First-principles data

Crystal & Space group & Case & Theory & Result \\
\hline
SnMoS2Se2 & P3m1, No. 156 & same cell size and shape as ZrSnS2Se2 & LAK & average DOS within approximately ±0.4 eV of the Fermi level 0.288 states/eV per atom; spin polarization ratio near the Fermi energy 90.83 %; highest spin moment of any atom 2.126 Bohr magnetons \\
zinc-blende SiGe & F-43m & +2% uniaxial strain along [111] & DFT (PBEsol) & volume per atom 22 Å^3/atom \\
Sr2Fe2OS2F2 & I4/mmm & - & DFT (PBEsol) & formation enthalpy -2.1 eV/atom \\
cadmium manganese selenide (Cd4MnSe5) & R3m, No. 160 & at 1 GPa & DFT (PBEsol) & ΔV/V0 -1.790 % \\